First-principles data

Crystal  Case  Functional  Remark  Binding energy of the Ru 3d5/2 photoemission line (zero at the Fermi level, calibrated using one measured line) [eV]  ΔBE(Ru 3d5/2) vs. the substrate peak [eV]
Ru(0001) with 1 ML of H in fcc sites  surface Ru atom (bonded to 4 H and 9 Ru; 0.1 Å above the adsorbate-free surface's top heavy atom) beside intact adsorbed O3, coverage 0.99 per nm²  RPBE ΔSCF on r2SCAN+rVV10 geometries  at best metastable, as a reacted form is lower; a bond of the surface opens  279.99  -0.01